{"compound": "amorphous Al1O1.29N0.14 on GaN", "method": "r²SCAN with hybrid band edges", "remark": "a learned potential made the glass", "valence band discontinuity (barrier for holes) [eV]": 1.02}
{"compound": "monoclinic Cu2GeS3(010) on top of cubic BaZrO3(110)", "method": "r²SCAN+rVV10", "work of separation [J m⁻²]": 0.983, "closest atomic contact across the interface [Å]": 1.79, "interfacial dipole energy [eV]": 1.89}